Simulation summary

Compound  Space group  Method  Average volume per atom [Å3/atom]
Au3Ag3Sn2  P-6m2  PET-OMat-S (machine-learned potential)  19.6